crystal & symmetry & system & theory & remark & result \\
\hline
vacant O site near the boundary between non-crystalline Al2O3 and non-crystalline InGaZnO4 & - & 5.1 Å into the amorphous Al2O3 from interface 1, at a site bonded to 4 Al, Fermi level at the VBM of amorphous InGaZnO4, against O2 molecules & hybrid DFT (HSE06) & one site in one model; not checked against measurements & formation energy (charge +1) 3.17 eV; formation energy (charge 0) 6.50 eV \\
alpha-Ga2O3 & R-3c & Al on Ga's site, neutral, 1e20 defects/cm³ & PBEsol (partly with r²SCAN force constants) + T-matrix and Boltzmann transport & the same calculation in r2SCAN missed its lab check & mean phonon-defect scattering rate (1.5 THz) 0.13 ns⁻¹; mean phonon-defect scattering rate (2 THz) 0.46 ns⁻¹; mean phonon-defect scattering rate (3 THz) 3.2 ns⁻¹; mean phonon-defect scattering rate (4 THz) 15 ns⁻¹; mean phonon-defect scattering rate (6 THz) 46 ns⁻¹; mean phonon-defect scattering rate (8 THz) 48 ns⁻¹ \\
Co(cyclo[C(CHCH3)CHCHCHCH])(EtCp) adsorbed on Al/Co-terminated CoAl(110) & - & - & RPBE//rev-vdW-DF2 & the same calculation in rev-vdW-DF2 missed its lab check & formation energy (against Co(s), CH4(g) and H2(g)) 17.64 eV \\
O vacancy near the interface of SiO2 on the (0001) and (000-1) faces of 4H-SiC & - & 2.5 Å into the amorphous SiO2 from interface 2, the C face, (000-1), of 4H-SiC against SiO2, at a site bonded to 2 Si & TASK & one site in one model; shallow levels aren't counted & stable charge with the Fermi level at the VBM of 4H-SiC 2 e; stable charge with the Fermi level at the CBM of 4H-SiC 0.00 e \\
gaseous Rh(thd) & - & name: (2,2,6,6-tetramethyl-3,5-heptanedionato)rhodium & binary-encounter-Bethe (BEB) theory on Hartree-Fock orbitals with an ωB97M-V threshold & not checked against measurements; Hartree-Fock's electronic state may differ from DFT's; a ground state's spin is unsure; spin-contaminated & electron-impact ionization rate coefficient (Maxwellian electrons, kT = 2 eV) 1.3e-15 m³/s; electron-impact ionization rate coefficient (Maxwellian electrons, kT = 3 eV) 8.1e-15 m³/s; electron-impact ionization rate coefficient (Maxwellian electrons, kT = 5 eV) 4.7e-14 m³/s; electron-impact ionization rate coefficient (Maxwellian electrons, kT = 10 eV) 2.4e-13 m³/s \\
1,5-cyclooctadiene (cod) adlayer on Cu(111) & - & 0.9 nm² cell, cod: 1,5-cyclooctadiene & r²SCAN+rVV10//rev-vdW-DF2 & not checked against measurements & mean adsorption energy per adsorbate (negative if bound) (1.1 per nm²) -0.95 eV; mean adsorption energy per adsorbate (negative if bound) (2.2 per nm²) -0.89 eV \\
Mo(C6H6)2 adsorbed on Mo(110) precovered with 4.6 H per nm² & - & 1.75 nm² cell & rev-vdW-DF2 & - & net Bader charge on the adsorbate -0.62 e; work function change on adsorption -0.93 eV; highest harmonic wavenumber of the adsorbate 3099 cm-1 \\
NaCl-type Al0.67Sc0.33N with Y substituting 16.7% of the cations & - & stress-free, one quasi-random Al24Sc16Y8N48 cell & HSE06 on r²SCAN+rVV10 geometries & this method missed its lab check & calculated band gap (counting any defect levels) 1.82 eV \\